Q: What does HSE06 give for a near-interface Si dangling bond with two O and one Si back-bonds at SiO2 on Si(110) (1.4 Å into the amorphous SiO2 from interface 1, total charge +1, reaction: Si-H + H in a bond of the channel → bare Si + H2) (remark: one path at one site in one model; this method missed its lab check)?
A: The relative energy of the initial configuration (zero: isolated neutral dangling bond + gaseous H2 + hole at the top of the Si valence band) is -0.87 eV, the relative energy of the transition state (zero: isolated neutral dangling bond + gaseous H2 + hole at the top of the Si valence band) is 0.58 eV and the product-state energy referenced to the neutral dangling bond alone, gaseous H2 and a hole at the valence band edge of Si is -0.66 eV.

Task: estimate the a collision-limit estimate on ωB97M-V//PBE0-D3(BJ) result for the gas-phase reaction SeEt2 → SeEt + Et (remark: not checked against measurements).
Answer: upper-limit estimate of log10(k∞ / s⁻¹) at T = 200 °C -8.8, upper-limit estimate of log10(k∞ / s⁻¹) at T = 300 °C -3.8 and upper-limit estimate of log10(k∞ / s⁻¹) at T = 400 °C -0.3

Q: What does ωB97M-V/SMD//B3LYP-D4 give for the aqueous cleavage of the Si-N bond of Si(NH2)3-NHSiH3 (a cluster model of silicon nitride) by acid hydrolysis with H3O⁺ (3 further explicit waters, etchant at 1 mol/L, associative path) (remark: this method missed its lab check; in ωB97M-V/SMD it lies below a neighboring minimum, so is no barrier from that side)?
A: The relative Gibbs energy of TS5 (H transfer, 25 °C, separated reactants = 0) is -54.2 kJ/mol.

Q: What does rev-vdW-DF2 give for cyclo[CCCHCHCHCH]* -> cyclo[CCCCHCHCH]* + H* on Al-terminated RuAl(100)?
A: The C–H distance in the transition state, breaking bond is 1.47 angstrom, the modulus of the imaginary harmonic frequency of the transition structure on a rigid slab is 1266 cm-1, the net Bader charge of the adsorbate at the transition state is -2.05 e and the ZPVE correction to the forward barrier height is -0.19 eV.

Q: What does r2SCAN+rVV10 give for AlMe3 adsorbed on bare β-Mo2N(001) (coverage 0.69 per nm², intact) (remark: the surface is metastable, as it has a lower form)?
A: The shortest bond length between an Al atom of the adsorbate and an Mo atom of the surface is 2.59 angstrom, the shortest bond length between an C atom of the adsorbate and an Mo atom of the surface is 2.38 angstrom, the largest change in Al–C bond distance upon adsorption is 0.190 angstrom and the largest change in C–H bond distance upon adsorption is 0.019 angstrom.

Task: estimate the RPBE ΔSCF on r2SCAN+rVV10 geometries result for a C atom (bonded to H and 2 C, and to Rh of the surface; one of 2 alike) of intact adsorbed MgCp2 on bare Rh(111) surface (adsorption density 1.01 nm⁻²) (remark: not checked against measurements; partly dissociated, with a bond stretched by over 18%; at best metastable, as a reacted form is lower).
Answer: core-level C 1s binding-energy shift (relative to C bonded to H, 2 C and Mg in gaseous MgCp2, after adding the adsorbate-free surface's work function) -0.95 eV

Q: What does optB88-vdW//r2SCAN+rVV10 give for RuO4 adsorbed on β-Si3N4(0001) with 6.0 OH and 6.0 NH per nm² (1.50 nm² cell) (remark: not checked against measurements; the slab has a lower form)?
A: The molecular ΔE_ads (negative for binding) is -0.47 eV.

Q: What does DD-RSH-CAM give for a Si_Zr center in polar orthorhombic zirconia (remark: this charge state isn't settled)?
A: The d_min(Si–O), q = +4 is 1.67 angstrom, the Si off-site displacement, q = +4 is 0.75 angstrom, the d_min(Si–O), q = +2 is 1.66 angstrom, the Si off-site displacement, q = +2 is 0.23 angstrom, the d_min(Si–O), q = 0 is 1.69 angstrom and the Si off-site displacement, q = 0 is 0.25 angstrom.